Within HSE06+SOC, the In<sub>x</sub>Al<sub>1−x</sub>As (x = 0.6875)/In<sub>x</sub>Ga<sub>1−x</sub>Sb (x = 0.5) heterojunction, strained to GaSb (001) is found to have a CBM of In<sub>0.5</sub>Ga<sub>0.5</sub>Sb relative to In<sub>0.6875</sub>Al<sub>0.3125</sub>As of 0.404 eV, a VBM of In<sub>0.6875</sub>Al<sub>0.3125</sub>As relative to In<sub>0.5</sub>Ga<sub>0.5</sub>Sb of -0.781 eV, a computed E<sub>g</sub>(In<sub>0.6875</sub>Al<sub>0.3125</sub>As) of 0.704 eV and a computed E<sub>g</sub>(In<sub>0.5</sub>Ga<sub>0.5</sub>Sb) of 0.328 eV.

the PbTiO<sub>3</sub>/NaTa<sub>x</sub>Sb<sub>1−x</sub>O<sub>3</sub> (x = 0.5) heterojunction, strained to SrTiO<sub>3</sub> (001) was studied in a dielectric-dependent hybrid+SOC (remark: this method failed a lab check: barrier for electrons), where its CBM of NaTa<sub>0.5</sub>Sb<sub>0.5</sub>O<sub>3</sub> relative to PbTiO<sub>3</sub> equals 1.12 eV.

Si0.90625Sn0.09375/Si on Si0.75Ge0.25(001) was studied in HSE06+SOC, where its CBM of Si relative to Si<sub>0.90625</sub>Sn<sub>0.09375</sub> equals -0.130 eV, its VBM of Si<sub>0.90625</sub>Sn<sub>0.09375</sub> relative to Si equals 0.273 eV, its computed E<sub>g</sub>(Si<sub>0.90625</sub>Sn<sub>0.09375</sub>) equals 0.818 eV and its computed E<sub>g</sub>(Si) equals 0.961 eV.

Within HSE06+SOC, the In<sub>0.75</sub>Ga<sub>0.25</sub>As<sub>0.5625</sub>P<sub>0.4375</sub>/In<sub>x</sub>Al<sub>1−x</sub>As (x = 0.375) heterojunction, strained to InP (001) is found to have a CBM of In<sub>0.375</sub>Al<sub>0.625</sub>As relative to In<sub>0.75</sub>Ga<sub>0.25</sub>As<sub>0.5625</sub>P<sub>0.4375</sub> of 0.602 eV, a VBM of In<sub>0.75</sub>Ga<sub>0.25</sub>As<sub>0.5625</sub>P<sub>0.4375</sub> relative to In<sub>0.375</sub>Al<sub>0.625</sub>As of 0.115 eV, a computed E<sub>g</sub>(In<sub>0.75</sub>Ga<sub>0.25</sub>As<sub>0.5625</sub>P<sub>0.4375</sub>) of 0.894 eV and a computed E<sub>g</sub>(In<sub>0.375</sub>Al<sub>0.625</sub>As) of 1.61 eV.

Si0.375Ge0.53125Sn0.09375/Si on Si0.75Ge0.25(001) was studied in HSE06+SOC, where its CBM of Si relative to Si<sub>0.375</sub>Ge<sub>0.53125</sub>Sn<sub>0.09375</sub> equals -0.318 eV, its VBM of Si<sub>0.375</sub>Ge<sub>0.53125</sub>Sn<sub>0.09375</sub> relative to Si equals 0.785 eV, its computed E<sub>g</sub>(Si<sub>0.375</sub>Ge<sub>0.53125</sub>Sn<sub>0.09375</sub>) equals 0.495 eV and its computed E<sub>g</sub>(Si) equals 0.961 eV.

the GaAs<sub>1−x</sub>Sb<sub>x</sub> (x = 0.625)/In<sub>0.25</sub>Al<sub>0.75</sub>As<sub>0.875</sub>Sb<sub>0.125</sub> heterojunction, strained to InP (001) was studied in HSE06+SOC, where its CBM of In<sub>0.25</sub>Al<sub>0.75</sub>As<sub>0.875</sub>Sb<sub>0.125</sub> relative to GaAs<sub>0.375</sub>Sb<sub>0.625</sub> equals 0.269 eV, its VBM of GaAs<sub>0.375</sub>Sb<sub>0.625</sub> relative to In<sub>0.25</sub>Al<sub>0.75</sub>As<sub>0.875</sub>Sb<sub>0.125</sub> equals 0.738 eV, its computed E<sub>g</sub>(GaAs<sub>0.375</sub>Sb<sub>0.625</sub>) equals 0.648 eV and its computed E<sub>g</sub>(In<sub>0.25</sub>Al<sub>0.75</sub>As<sub>0.875</sub>Sb<sub>0.125</sub>) equals 1.66 eV.

Within HSE06+SOC, the In<sub>0.1875</sub>Ga<sub>0.8125</sub>As<sub>0.6875</sub>Sb<sub>0.3125</sub>/GaAs<sub>1−x</sub>Sb<sub>x</sub> (x = 0.625) heterojunction, strained to InP (001) is found to have a CBM of GaAs<sub>0.375</sub>Sb<sub>0.625</sub> relative to In<sub>0.1875</sub>Ga<sub>0.8125</sub>As<sub>0.6875</sub>Sb<sub>0.3125</sub> of 0.303 eV, a VBM of In<sub>0.1875</sub>Ga<sub>0.8125</sub>As<sub>0.6875</sub>Sb<sub>0.3125</sub> relative to GaAs<sub>0.375</sub>Sb<sub>0.625</sub> of -0.224 eV, a computed E<sub>g</sub>(In<sub>0.1875</sub>Ga<sub>0.8125</sub>As<sub>0.6875</sub>Sb<sub>0.3125</sub>) of 0.569 eV and a computed E<sub>g</sub>(GaAs<sub>0.375</sub>Sb<sub>0.625</sub>) of 0.648 eV.

Within HSE06+SOC, the In<sub>0.25</sub>Ga<sub>0.75</sub>As<sub>0.125</sub>Sb<sub>0.875</sub>/In<sub>0.375</sub>Al<sub>0.625</sub>As<sub>0.5</sub>Sb<sub>0.5</sub> heterojunction, strained to GaSb (001) is found to have a CBM of In<sub>0.375</sub>Al<sub>0.625</sub>As<sub>0.5</sub>Sb<sub>0.5</sub> relative to In<sub>0.25</sub>Ga<sub>0.75</sub>As<sub>0.125</sub>Sb<sub>0.875</sub> of 0.357 eV, a VBM of In<sub>0.25</sub>Ga<sub>0.75</sub>As<sub>0.125</sub>Sb<sub>0.875</sub> relative to In<sub>0.375</sub>Al<sub>0.625</sub>As<sub>0.5</sub>Sb<sub>0.5</sub> of 0.473 eV, a computed E<sub>g</sub>(In<sub>0.25</sub>Ga<sub>0.75</sub>As<sub>0.125</sub>Sb<sub>0.875</sub>) of 0.361 eV and a computed E<sub>g</sub>(In<sub>0.375</sub>Al<sub>0.625</sub>As<sub>0.5</sub>Sb<sub>0.5</sub>) of 1.19 eV.

Within HSE06+SOC, the In<sub>x</sub>Ga<sub>1−x</sub>As (x = 0.9375)/In<sub>x</sub>Al<sub>1−x</sub>As (x = 0.5) heterojunction, strained to InAs (001) is found to have a CBM of In<sub>0.5</sub>Al<sub>0.5</sub>As relative to In<sub>0.9375</sub>Ga<sub>0.0625</sub>As of 0.627 eV, a VBM of In<sub>0.9375</sub>Ga<sub>0.0625</sub>As relative to In<sub>0.5</sub>Al<sub>0.5</sub>As of 0.123 eV, a computed E<sub>g</sub>(In<sub>0.9375</sub>Ga<sub>0.0625</sub>As) of 0.277 eV and a computed E<sub>g</sub>(In<sub>0.5</sub>Al<sub>0.5</sub>As) of 1.03 eV.

Within HSE06+SOC, the InAs/In<sub>0.25</sub>Al<sub>0.75</sub>As<sub>0.375</sub>Sb<sub>0.625</sub> heterojunction, strained to In<sub>0.75</sub>Al<sub>0.25</sub>As (001) is found to have a CBM of In<sub>0.25</sub>Al<sub>0.75</sub>As<sub>0.375</sub>Sb<sub>0.625</sub> relative to InAs of 1.29 eV, a VBM of InAs relative to In<sub>0.25</sub>Al<sub>0.75</sub>As<sub>0.375</sub>Sb<sub>0.625</sub> of -0.156 eV, a computed E<sub>g</sub>(InAs) of 0.316 eV and a computed E<sub>g</sub>(In<sub>0.25</sub>Al<sub>0.75</sub>As<sub>0.375</sub>Sb<sub>0.625</sub>) of 1.45 eV.

Within HSE06+SOC, In0.5Ga0.5As/Al0.25Ga0.75As0.625Sb0.375 on InP(001) is found to have a CBM of Al<sub>0.25</sub>Ga<sub>0.75</sub>As<sub>0.625</sub>Sb<sub>0.375</sub> relative to In<sub>0.5</sub>Ga<sub>0.5</sub>As of 0.564 eV, a VBM of In<sub>0.5</sub>Ga<sub>0.5</sub>As relative to Al<sub>0.25</sub>Ga<sub>0.75</sub>As<sub>0.625</sub>Sb<sub>0.375</sub> of -0.231 eV, a computed E<sub>g</sub>(In<sub>0.5</sub>Ga<sub>0.5</sub>As) of 0.652 eV and a computed E<sub>g</sub>(Al<sub>0.25</sub>Ga<sub>0.75</sub>As<sub>0.625</sub>Sb<sub>0.375</sub>) of 0.985 eV.

the CdTe/Cd<sub>x</sub>Mg<sub>1−x</sub>Te (x = 0.375) heterojunction, strained to CdTe (001) was studied in HSE06+SOC, where its CBM of Cd<sub>0.375</sub>Mg<sub>0.625</sub>Te relative to CdTe equals 0.558 eV, its VBM of CdTe relative to Cd<sub>0.375</sub>Mg<sub>0.625</sub>Te equals 0.394 eV, its computed E<sub>g</sub>(CdTe) equals 1.27 eV and its computed E<sub>g</sub>(Cd<sub>0.375</sub>Mg<sub>0.625</sub>Te) equals 2.22 eV.

the In<sub>x</sub>Ga<sub>1−x</sub>Sb (x = 0.625)/In<sub>0.25</sub>Al<sub>0.75</sub>As<sub>0.25</sub>Sb<sub>0.75</sub> heterojunction, strained to In<sub>0.25</sub>Al<sub>0.75</sub>Sb (001) was studied in HSE06+SOC, where its CBM of In<sub>0.25</sub>Al<sub>0.75</sub>As<sub>0.25</sub>Sb<sub>0.75</sub> relative to In<sub>0.625</sub>Ga<sub>0.375</sub>Sb equals 0.607 eV, its VBM of In<sub>0.625</sub>Ga<sub>0.375</sub>Sb relative to In<sub>0.25</sub>Al<sub>0.75</sub>As<sub>0.25</sub>Sb<sub>0.75</sub> equals 0.430 eV, its computed E<sub>g</sub>(In<sub>0.625</sub>Ga<sub>0.375</sub>Sb) equals 0.177 eV and its computed E<sub>g</sub>(In<sub>0.25</sub>Al<sub>0.75</sub>As<sub>0.25</sub>Sb<sub>0.75</sub>) equals 1.21 eV.

the CaSnO<sub>3</sub>/PbTiO<sub>3</sub> heterojunction, strained to BaHf<sub>0.25</sub>Ti<sub>0.75</sub>O<sub>3</sub> (001) was studied in a dielectric-dependent hybrid+SOC (remark: this method failed a lab check: barrier for electrons), where its CBM of PbTiO<sub>3</sub> relative to CaSnO<sub>3</sub> equals -0.420 eV.

Within HSE06+SOC, In0.1875Ga0.8125As0.25Sb0.75/AlAs0.125Sb0.875 on GaSb(001) is found to have a CBM of AlAs<sub>0.125</sub>Sb<sub>0.875</sub> relative to In<sub>0.1875</sub>Ga<sub>0.8125</sub>As<sub>0.25</sub>Sb<sub>0.75</sub> of 0.770 eV, a VBM of In<sub>0.1875</sub>Ga<sub>0.8125</sub>As<sub>0.25</sub>Sb<sub>0.75</sub> relative to AlAs<sub>0.125</sub>Sb<sub>0.875</sub> of 0.425 eV, a computed E<sub>g</sub>(In<sub>0.1875</sub>Ga<sub>0.8125</sub>As<sub>0.25</sub>Sb<sub>0.75</sub>) of 0.313 eV and a computed E<sub>g</sub>(AlAs<sub>0.125</sub>Sb<sub>0.875</sub>) of 1.51 eV.

the AlAs<sub>1−x</sub>Sb<sub>x</sub> (x = 0.25)/In<sub>0.375</sub>Al<sub>0.625</sub>As<sub>0.6875</sub>Sb<sub>0.3125</sub> heterojunction, strained to In<sub>0.25</sub>Al<sub>0.75</sub>As (001) was studied in HSE06+SOC, where its CBM of In<sub>0.375</sub>Al<sub>0.625</sub>As<sub>0.6875</sub>Sb<sub>0.3125</sub> relative to AlAs<sub>0.75</sub>Sb<sub>0.25</sub> equals 0.121 eV, its VBM of AlAs<sub>0.75</sub>Sb<sub>0.25</sub> relative to In<sub>0.375</sub>Al<sub>0.625</sub>As<sub>0.6875</sub>Sb<sub>0.3125</sub> equals -0.442 eV, its computed E<sub>g</sub>(AlAs<sub>0.75</sub>Sb<sub>0.25</sub>) equals 1.61 eV and its computed E<sub>g</sub>(In<sub>0.375</sub>Al<sub>0.625</sub>As<sub>0.6875</sub>Sb<sub>0.3125</sub>) equals 1.29 eV.